{"formula": "akimotoite (MgSiO₃)", "case": "Ga replacing Mg (Ga_Mg), substitution level 1/14", "xc": "PBEsol", "remark": "doubtful: the cell isn't fully relaxed", "total spin moment per cell [μ_B]": 1, "maximum local spin moment [μ_B]": 0.252}
{"formula": "LaVO₄", "sg": "I4₁/a", "case": "neutral La-site vacancy (v_La), 48-atom simulation cell", "xc": "r²SCAN+D3(BJ)", "total spin moment per cell [μ_B]": 3, "maximum local spin moment [μ_B]": 0.559}
{"formula": "InAl₃P₂As₂", "sg": "P-4m2", "case": "Si replacing Al (Si_Al) (next to 2 As and 2 P), substitution level 1/12", "xc": "PBEsol", "remark": "doubtful", "total spin moment per cell [μ_B]": 0.322, "maximum local spin moment [μ_B]": 0.040}
{"formula": "hexagonal V₅Si₃", "case": "Nb replacing vanadium (Nb_V) (15-fold site), substitution level 1/20", "xc": "r2SCAN", "remark": "doubtful: two programs disagree under PBEsol", "total spin moment per cell [μ_B]": 0.620}
{"formula": "ZrMoO4", "sg": "I41/amd", "case": "V substituting for Zr, 1 in 4", "xc": "HSE06", "total spin moment per cell [μ_B]": 9}
{"formula": "VSn₂Pt₂Se₁₀", "sg": "P-3m1", "case": "neutral native vanadium interstitial, 45-atom simulation cell", "xc": "HSE12", "total spin moment per cell [μ_B]": 8.035, "maximum local spin moment [μ_B]": 2.180}
{"formula": "TlHSnF6", "sg": "P1", "case": "Sb substituting for Sn, 1 in 4", "xc": "PBEsol", "total spin moment per cell [μ_B]": 1, "maximum local spin moment [μ_B]": 0.173}
{"formula": "BaYAgS2Se", "sg": "Cmcm", "case": "As substituting for Se, 1 in 6", "xc": "PBEsol", "remark": "doubtful", "total spin moment per cell [μ_B]": 0.259, "maximum local spin moment [μ_B]": 0.070}
{"formula": "Y3Sc2Al2N7", "sg": "C2/m", "case": "O substituting for N (next to 3 Al and 3 Y), 1 in 21", "xc": "PBEsol", "remark": "doubtful", "total spin moment per cell [μ_B]": 0.317, "maximum local spin moment [μ_B]": 0.013}
{"formula": "In₅As₄Sb", "sg": "Cm", "case": "neutral In-site vacancy (V_In) (next to 4 As), 30-atom simulation cell", "xc": "HSE06", "remark": "doubtful", "total spin moment per cell [μ_B]": 0.001, "maximum local spin moment [μ_B]": 0.023}
{"formula": "In₃Ga₅Sb₈", "sg": "P3m1", "case": "neutral In-site vacancy (V_In) (site 3 of 3), 48-atom simulation cell", "xc": "HSE06", "remark": "doubtful", "total spin moment per cell [μ_B]": 1, "maximum local spin moment [μ_B]": 0.118}
{"formula": "InCrFBr₂", "sg": "P4/mmm", "case": "neutral Cr-site vacancy (V_Cr), 30-atom simulation cell", "xc": "HSE06", "total spin moment per cell [μ_B]": 18, "maximum local spin moment [μ_B]": 3.200}
{"formula": "Na₂LiIrCl₆", "sg": "R3", "case": "neutral Ir-site vacancy (V_Ir), 40-atom simulation cell", "xc": "PBEsol", "total spin moment per cell [μ_B]": 3, "maximum local spin moment [μ_B]": 0.430}
{"formula": "Hg₂NBr", "sg": "P6₃/mmc", "case": "Te replacing Br (Te_Br) (6-fold site), substitution level 1/8", "xc": "MS-PBEl", "total spin moment per cell [μ_B]": 1, "maximum local spin moment [μ_B]": 0.380}
{"formula": "SrCaTi₂O₆", "sg": "Pmc2₁", "case": "P replacing O (P_O) (site 4 of 4), substitution level 1/24", "xc": "r2SCAN", "total spin moment per cell [μ_B]": 1, "maximum local spin moment [μ_B]": 0.447}
{"formula": "Cs₂NaVF₆", "sg": "R-3m", "case": "Cr replacing vanadium (Cr_V) (site 1 of 2), substitution level 1/4", "xc": "r²SCAN+rVV10", "total spin moment per cell [μ_B]": 9, "maximum local spin moment [μ_B]": 2.553}